Calculated properties

CaBa2O3 (Immm, orthorhombic) by DFT (PBEsol) → Debye temperature (elastic) 350.9 K
Ca2SiGeO6 (Fm-3m, cubic) by MACE-MPA-0 (machine-learned potential) → shear modulus (VRH average) 137.9 GPa, E_VRH 329.0 GPa, elastic stiffness coefficient c11 304.8 GPa, elastic stiffness coefficient c12 115.7 GPa, elastic stiffness coefficient c44 177.6 GPa, ν_H 0.193
SnGe3 (Cmcm) by DFT (r2SCAN) → average volume per atom 25.8 Å3/atom
BiAu4Ca4Sb3 (P-43m, cubic) by SevenNet-0 (machine-learned potential) → shear modulus (VRH average) 14.23 GPa, E_VRH 39.13 GPa, elastic stiffness coefficient c11 69.18 GPa, elastic stiffness coefficient c12 43.70 GPa, elastic stiffness coefficient c44 15.32 GPa, ν_H 0.375
CuPdScMg (F-43m, cubic) by revTPSS → theoretical energy gap 0.00 eV
W2RuTiN4 (Amm2, orthorhombic) by DFT (PBEsol) → density of states within about 0.2 eV of the Fermi energy 0.461 states/eV per atom
In2Pt2CdMg (P-4m2, tetragonal) by hybrid DFT (HSE06) → density of states within about 0.4 eV of the Fermi energy 0.372 states/eV per atom, maximum zone-centre phonon frequency ω_max of the modelled cell 234.1 cm-1, mixing enthalpy with respect to F-43m MgPtIn and F-43m CdPtIn -2.522 meV/atom
MoRuTi2C4 (P2/m, monoclinic) by hybrid DFT (HSE06) (remark: doubtful: it includes the strain energy of another functional's geometry) → formation enthalpy -0.33 eV atom⁻¹
PbRb2Sb2 (Ibam, orthorhombic), keeping the Cs2PbSb2 lattice by PET-OMat-S (machine-learned potential) → minimum optical phonon frequency ω_min at the Γ point (imaginary modes negative) 27.47 cm-1
AlZnCu4 (C2/m, monoclinic) by DFT (PBEsol) → lattice parameter a 8.278 Å, b lattice parameter 3.478 Å, cell length c 5.331 Å, crystal density 7.923 g/cm^3, mean NN distance 2.544 Å, angle β between the conventional lattice vectors a and c 108.8 °
ZnHg2MgTe2S2 (Fmm2, orthorhombic) by BEEF-vdW → shear modulus (VRH average) 13.00 GPa, E_VRH 35.19 GPa, maximum zone-centre phonon frequency ω_max of the modelled cell 290.3 cm-1, ν_H 0.354, aggregate compressional wave velocity V_P 3.179 km s⁻¹, v_t (polycrystal) 1.513 km s⁻¹
Mg3Pd2 (P-3m1, trigonal) by MACE-MPA-0 (machine-learned potential) → shear modulus (VRH average) 28.62 GPa, E_VRH 74.45 GPa, elastic stiffness coefficient c11 97.47 GPa, elastic stiffness coefficient c12 46.36 GPa, elastic stiffness coefficient c13 39.73 GPa, elastic stiffness coefficient c33 114.5 GPa
CdAuAs (P3m1, trigonal) by DFT (r2SCAN) → minimum optical phonon frequency ω_min at the Γ point (imaginary modes negative) 85.33 cm-1
VTi2Si3 (Amm2, orthorhombic), +1.6% biaxial (100) strain at constant perpendicular cell length by PET-OMat-S (machine-learned potential) → E_strained − E_unstrained 6.493 meV/atom, avg. in-plane stress (+ = tension) 4.468 GPa
ZnNaRbSe2 (I-4m2, tetragonal) by DFT (PBEsol) → formation enthalpy -0.87 eV atom⁻¹
K2HfCl2I4 (C2/m), +2.4% uniaxial strain along [001], other dimensions held by DFT (r2SCAN) → E_strained − E_unstrained 1.536 meV/atom, tension-positive uniaxial stress 0.511 GPa
Ag2Sr (C2/m, monoclinic) by DFT (PBEsol) → density of states within about 0.4 eV of the Fermi energy 0.379 states/eV per atom, maximum zone-centre phonon frequency ω_max of the modelled cell 143.1 cm-1
SnCu2Sb (R3m, rhombohedral), keeping the Au2SnSb lattice by hybrid DFT (HSE06) (remark: doubtful: a control may not isolate what it is meant to, or may not be quite as described) → density of states within about 0.2 eV of the Fermi energy 0.370 states/eV per atom, average Fermi velocity 7.710 10⁵ m/s
VCs2F4 (I4/mmm, tetragonal) by DFT (PBEsol) → formation enthalpy -2.64 eV atom⁻¹
GaAl2PtSr2 (P-6m2, hexagonal) by DFT (LDA) → theoretical energy gap 0.00 eV
Cu2As (P4/nmm, tetragonal) by rev-vdW-DF2 → density of states within about 0.2 eV of the Fermi energy 0.331 states/eV per atom
AgRh2Y3 (P4/mmm, tetragonal), -1.5% (001) biaxial strain by DFT (r2SCAN) → average volume per atom 20.9 Å3/atom
Mg5S2SeTe2 (Cm) by LDA+U → electron effective mass 0.19 m_0
Hf2AlC (R-3m) by hybrid DFT (HSE06) → minimum optical phonon frequency ω_min at the Γ point (imaginary modes negative) 135.7 cm-1